DFT results

r²SCAN gives K on the Ti site in tetragonal PbTiO3 (space group P4mm) a Q_Bader(K), q = -1 of 0.80 e and a Q_Bader(K), q = -3 of 0.78 e.
r²SCAN predicts that K on the Si site (K_Si) in hafnon (HfSiO4) has a Q_Bader(K), q = +3 of 0.81 e, a Q_Bader(K), q = +2 of 0.79 e, a Q_Bader(K), q = +1 of 0.79 e, a Q_Bader(K), q = 0 of 0.78 e, a Q_Bader(K), q = -1 of 0.80 e and a Q_Bader(K), q = -3 of 0.77 e.
r²SCAN predicts that K on Zn's site in Zn2SnO4 (space group P4122) (on the 4c site with 4 O neighbours at a mean 1.99 Å) has a Q_Bader(K), q = -1 of 0.81 e.